DFT results

OFR2 gives a (010) slab of Ti6TaIn5 intermetallic [Cmmm] (19.7 Å film) a WF of 4.26 eV.